DFT results

1. Ba4Ca2Si3O9(CN2)3 [C2/c, no. 15]: PBE0 net magnetization 0.00 Bohr magnetons per atom
2. MgPtBe4 [F-43m, no. 216]: r²SCAN net magnetization 0.00 Bohr magnetons per atom
3. NaPb2Mn2V3O12 [I-42d, no. 122]: r²SCAN+U (remark: without scattering by spins) r2SCAN+U phonon thermal conductivity in the a direction at 300 K from Boltzmann transport theory 1.06 W/(m K), lattice contribution to the thermal conductivity along b at 300 K (Peierls–Boltzmann equation, r2SCAN with a Hubbard U correction) 1.06 W/(m K), κL along c at 300 K (r2SCAN+U, phonon BTE) 1.05 W/(m K), phonon thermal conductivity κph in the direction where it is highest, from the Boltzmann equation with r2SCAN+U at 300 K 1.06 W/(m K), κl,avg (300 K, isotopically pure, BTE, r²SCAN+U) 1.05 W/(m K)
4. Li3LaBi2Te2O12 [I41/acd, no. 142], temperature: 300: Boltzmann equation in r²SCAN BTE-calculated mean phonon thermal conductivity κph at 300 K using the r²SCAN functional 0.96 W/(m K), r2SCAN BTE phonon thermal conductivity κph in the direction of poorest heat conduction at 300 K 0.93 W/(m K), max/min LTC anisotropy at 300 K (DFT-r2SCAN + BTE) 1.10, r2SCAN average phonon linewidth-to-frequency ratio at 300 K 7.9 %, r2SCAN coherence fraction κC/(κP + κC) at 300 K 73 %
5. orthorhombic Ba2SiO4: r²SCAN0, of the electrons alone, at long wavelengths birefringence magnitude 0.027, refraction index 1.764 [experimental value: refractive index = 1.81 (at 589 nm, least principal value)]
6. SrAl2C2 [P-3m1, no. 164], wavelength: 405, thickness: 400, diameter: 20, bias: 0.8, gap: HSE06, bands: semilocal: HSE06, with r²SCAN's spin-orbit correction calculated energy gap of the photodiode's absorbing layer 1.12 eV
7. Mg2CdPo3 [Cmc21], temperature: 300: Boltzmann equation in PET-MAD, on a structure that the potential relaxed and DFT didn't relative weight of the Wigner coherence term in κ_lat at 300 K (BTE with an ML interatomic potential) 1.83 %, relative contribution of four-phonon processes to the scattering of heat-carrying modes at 300 K, from the Boltzmann transport equation with a machine-learned potential 22.0 %, Λ at κ_cum/κL = 0.5 (MLP-based phonon BTE, 300 K) 106.2 nm, 300 K lattice thermal conductivity (LTC) along a from the Peierls–Boltzmann equation using a machine-learned potential 2.95 W/(m K), lattice contribution to the thermal conductivity along b at 300 K (Boltzmann transport, ML interatomic potential) 3.41 W/(m K), κph ∥ c (300 K, BTE, ML potential) 4.05 W/(m K)
8. wurtzite BN, carriers: holes: a thermal average over PBEsol's bands (fitted to HSE06's, with spin-orbit coupling) hole conductivity effective mass (HSE06 bands) 0.917 m_e
9. t-Na3PS4(001) surface: r²SCAN+rVV10 surface energy γ 0.44 J/m2
10. ScSeS [P-1]: Boltzmann equation in the hybrid HSE06 relative coherence contribution to the lattice thermal conductivity at 300 K (HSE06) 6.00 %, ratio of κL along the most conductive direction to that along the least conductive at 300 K (Boltzmann transport, HSE06) 1.62, lowest principal lattice thermal conductivity (LTC) at 300 K from an HSE06 phonon BTE calculation 1.96 W/(m K), mean fractional phonon linewidth ⟨Γ/ω⟩ at T = 300 K from HSE06 2.8 %, average lattice thermal conductivity at 300 K from the Boltzmann transport equation (HSE06) 2.69 W/(m K)
11. NaLiC12 [Immm]: phonons alone in r²SCAN, at 300 K electron MFP at 300 K from r²SCAN 29.0 nm
12. Li6Mg2Ta5Sb5O30 [P1, no. 1]: r²SCAN crystal density 6.59 g/cm³, energy above the lowest-energy combination of other phases 49 meV/atom, cohesive energy of the solid 5.55 eV/atom